Calculations on Bi2 Fe4 O9 (No. 55) with r2SCAN+U yield a nearest neighbours (Fe–O) of 1.82 Å and a nearest neighbours (Bi–O) of 2.13 Å. With r2SCAN meta-GGA, we obtain for a (101) slab of Ge1 Ta2 (No. 140) (outermost layer Ta, subsurface Ge) a work function of 4.06 eV. With HSE06 hybrid DFT, we obtain for the S vacancy in Cu1 S5 Sb2 Sc1 (No. 36) (crystallographic site 4a located at 0, 0.15, 0.43) (remark: further charges may be stable) a transition level above valence band (+2/0) of 0.80 eV and a transition level below conduction band (+2/0) of 0.78 eV. With r2SCAN+rVV10 with HSE06 band edges, we obtain for a Sn atom occupying a Sb lattice site in S9 Sb8 Se3 (No. 2) (2i site, fractional coordinates 0.14, 0.82, 0.53, growth regime where this defect forms most readily) a formation energy with Fermi level at valence band top (charge +1) of -0.01 eV, a formation energy with Fermi level at valence band top (charge 0) of 0.66 eV and a formation energy with Fermi level at valence band top (charge -1) of 1.13 eV. Calculations on a random alloy of Sc2Te0.312S2.688 (Fddd) with HSE06 hybrid DFT yield a calculated band gap with spin-orbit coupling of 1.37 eV, a calculated least direct gap of 1.51 eV, a calculated gap bowing of 3.08 eV and a bowing with spin-orbit coupling of 3.77 eV. With r2SCAN with HSE06 band edges, we obtain for a Co atom occupying a Zn lattice site in Ba3 Nb2 O9 Zn1 (No. 164) (remark: further charges may be stable) a zero phonon line (electron capture at charge +1) of 2.38 eV, a relaxation energy (electron capture at charge +1) of 0.86 eV, a mean phonon energy (electron capture at charge +1) of 67 meV, a lower bound on the Huang Rhys factor (electron capture at charge +1) of 12.8, a classical barrier to nonradiative capture (electron capture at charge +1) of 0.66 eV and an emission peak if radiative (electron capture at charge +1) of 1.51 eV. Calculations on a self-localized electron in chalcopyrite BeSiN$_{2}$ with r2SCAN meta-GGA (remark: no self-trapped carrier was found) yield a trapping energy of 0.00 eV. Calculations on Si vacancy in high-pressure clinoenstatite (MgSiO3) (C2/c) with r2SCAN with HSE06 band edges yield a transition level above valence band (-3/-4) of 4.95 eV and a transition level below conduction band (-3/-4) of 1.68 eV. Calculations on the (001) surface of Sc5GeSe5 (C2/m) (ending in half a plane of Se over ScSe) with r2SCAN meta-GGA yield a work function of 4.31 eV. Calculations on a (001) slab of Cs1 H4 N1 O1 (No. 14) (outermost layer H (out of CsH$_{2}$), subsurface O, O, H, CsH (out of CsH$_{2}$), H, N, H, 2 H, Cs, H, N, N, H, Cs, 2 H, H, N, H and CsH$_{2}$, from the bulk band edges) with r2SCAN+rVV10 yield an ionization potential of 5.00 eV. Calculations on the neutral Co vacancy in Co1 Pt5 (No. 65) (Co-rich) with r2SCAN meta-GGA yield a formation energy of 1.14 eV. With r2SCAN with HSE06 band edges, we obtain for a Li-on-Cd antisite defect in wurtz-stannite Li$_{2}$CdSiS$_{4}$ (in the growth limit that most favours this defect) a formation energy with Fermi level in mid gap of -0.11 eV. With r2SCAN+U, we obtain for O2 V1 (No. 130) a magnetic moment of 0.00 μB/atom. Calculations on a (10$\bar{1}$1) slab of Al7 Ca3 Cu2 (No. 166) (outermost layer a half layer of Ca, subsurface Al, Ca and Cu) with r2SCAN meta-GGA yield a work function of 3.04 eV. With r2SCAN with HSE06 band edges, we obtain for the Cu vacancy in Cu2 Hg1 S1 Se3 Sn1 (No. 8) a transition level above valence band (0/-1) of 0.07 eV and a transition level below conduction band (0/-1) of 0.34 eV. Calculations on a (31$\bar{1}$) slab of Na6 Sn2 Zn1 (No. 12) (outermost layer Sn, subsurface Na) with r2SCAN meta-GGA yield an outer atoms move out from slab middle (Sn) of -0.23 Å.